Simulation summary

[rev-vdW-DF2] amorphous InGaZnO4 with 6.9 OH per nm², band of the O-H stretch of OH bonded to two Zn (one mode per cell) at the reacting site before the step O-H* + Si(OEt)4 → O-Si(OEt)3* + EtOH, 1.2 nm² cell (remark: not checked against measurements; one small patch, and a learned potential made the glass): infrared intensity per cell for polarization perpendicular to the surface = 14 km/mol
[GGA-PBEsol] SiO2(101) (α-cristobalite, 4.9 single silanols/nm²), band of the Al-O stretch of O bonded to Al and Hf (mixed with the Hf-O stretch of OH bonded to Hf; one mode per cell) at the reacting site after the step Hf-O-H* + AlMe3 → Hf-O-AlMe2* + CH4 (earlier: HfCl4 binds at O-H and loses Cl as HCl, then H2O replaces the grafted group's Cl with OH, releasing HCl (three times)), 1.6 nm² per periodic cell (remark: not checked against measurements; the product may have lower forms; less sure, as it couples to atoms that were held): infrared intensity per cell for polarization perpendicular to the surface = 0.9 km/mol
[rev-vdW-DF2] H/Si(110) (H-capped everywhere but the reacting site), band of the Si-H stretch of SiH bonded to three Si (2 modes per cell) beside the reacting site before the step PH3(g) → PH2* + H* (at two bonded surface atoms (bare Ge and bare Ge)), 1.3 nm² per periodic cell (remark: not checked against measurements): infrared intensity per cell for polarization perpendicular to the surface = 25 km/mol
[r²SCAN+rVV10] hydroxylated (-111) surface of monoclinic HfO2 with 2.3 terminal OH/nm² and 2.3 bridging OH/nm², band of the Hf-O stretch of OH bonded to Al and Hf (one mode per cell) at the reacting site after the step O-H* + AlMe3 → O-AlMe2* + CH4, 1.3 nm² per periodic cell (remark: not checked against measurements; the product may have lower forms; less sure, as it couples to atoms that were held): infrared intensity per cell for polarization perpendicular to the surface = 13 km/mol
[GGA-PBEsol] β-Si3N4(0001) with 6.0 NH2/nm² and 6.0 NH/nm², band of the wag of NH2 bonded to Hf and Si (the 3rd highest in wavenumber of 3 such; one mode per cell) at the reacting site after the step N-HfCl3* + N2H4 → N-HfCl2(NHNH2)* + HCl (earlier: HfCl4 binds at N-H and loses Cl as HCl), 1.5 nm² per periodic cell (remark: not checked against measurements; the product may have lower forms; less sure, as it couples to atoms that were held; rough, from few k-points): absolute IR intensity A per cell (E ∥ surface, both directions summed) = 130 km/mol
[GGA-PBEsol] bare Mo(110), band of the umbrella of CH3 bonded to three Mo (one mode per cell) at the reacting site after the step Pt(MeCp)Me3 → Pt(MeCp)Me2* + Me*, 1.1 nm² cell (remark: not checked against measurements; other bonds also changed, which the equation doesn't show; the product may have lower forms): infrared intensity per cell for polarization perpendicular to the surface = 7.3 km/mol
[rev-vdW-DF2] clean Ru(0001), band of the C-H stretch of CH2 bonded to C and two Ru (the lower in wavenumber of 2 such; 2 modes per cell) at the reacting site after the step Et* → CH2=CH2* + H* (earlier: Et is adsorbed alone), 1.0 nm² per periodic cell (remark: not checked against measurements; the product may have lower forms): infrared intensity per cell for polarization perpendicular to the surface = 0.7 km/mol
[GGA-PBEsol] otherwise hydrogen-saturated 2×1 germanium (001) surface, band of the antisymmetric stretch of H bonded to B and Ge (mixed with the symmetric stretch of H bonded to B and Ge; one mode per cell) at the reacting site after the step B2H6(g) → BH3* + BH3(g) (at the two atoms of one dimer (bare Ge and bare Ge)), 2.6 nm² per periodic cell (remark: not checked against measurements; the product may have lower forms): infrared intensity per cell for polarization perpendicular to the surface = 2.0 km/mol
[r²SCAN+rVV10] zincblende ZnS(110) surface with one H2S adsorbed per surface Zn atom and 1/3 of the molecules dissociated to SH + H, band of the bend of SH bonded to three Zn (the higher in wavenumber of 2 such; one mode per cell) at the reacting site before the step S-H* + HfCl4 → S-HfCl3* + HCl, 1.2 nm² per periodic cell (remark: not checked against measurements): infrared intensity per cell for polarization perpendicular to the surface = 0.0 km/mol
[GGA-PBEsol] hydroxyl-covered (0001) face of alpha-Al2O3 with 15.3 bridged OH groups/nm², band of the Al-O stretch of OH bonded to two Al and Hf (the higher in wavenumber of 2 such; one mode per cell) at the reacting site after the step O-H* + O-HfCl3* → (O)2HfCl2* + HCl (earlier: HfCl4 binds at O-H and loses Cl as HCl), 1.4 nm² per periodic cell (remark: not checked against measurements; the product may have lower forms; less sure, as it couples to atoms that were held): infrared intensity per cell for polarization perpendicular to the surface = 8.3 km/mol
[GGA-PBEsol] clean Al(111), band of the C-H stretch of CH bonded to Al and two C (mixed with the C-H stretch of CH bonded to two C; one mode per cell) at the reacting site after the step RuCp2 → Ru(C5H5)* + C5H5*, 1.1 nm² per periodic cell (remark: not checked against measurements; the product may have lower forms): infrared intensity per cell for polarization perpendicular to the surface = 0.0 km/mol